transition-state theory on RPBE//r2SCAN+rVV10 gives the etch step (*C)2Si(OH)2 + H2O(g) + H2O(g) → (*C)Si(OH)3 + *CH + H2O(g) (H2O breaking the Si-C back bond, with a second H2O as the proton's relay; once the site has reacted with 1 H2O) on hydrogen-terminated 4H-SiC(0001) with one Si-H bond per top-layer Si atom (computational cell spanning 0.98 nm² in the surface plane) (remark: r2SCAN+rVV10 missed its lab check on barriers; a higher saddle may lie on the way; on the hexagonally stacked one of this polytype's two terraces) a log10 of the rate constant of crossing the barrier in s⁻¹ (from the adsorbed state, 25 °C) of -42.3, a log10 of the rate constant of crossing the barrier in s⁻¹ (from the adsorbed state, 250 °C) of -19.7 and a log10 of the rate constant of crossing the barrier in s⁻¹ (from the adsorbed state, 600 °C) of -7.8.
HSE06 hybrid DFT predicts that an interface-adjacent H interstitial at the coherent Al₀.₅Ga₀.₅N/GaN(0001) heterointerface (6.3 Å into the Al0.5Ga0.5N from interface 1, the Ga face, (0001), of GaN against Al0.5Ga0.5N, bonded to 1 Ga + 1 N at charge +1, bonded to 1 Al + 2 Ga at charge -1, Fermi level at the VBM of GaN, against H2 molecules) (remark: one site in one model; its depth differs with its charge; not checked against measurements) has a formation energy (charge +1) of -0.80 eV and a formation energy (charge -1) of 4.96 eV.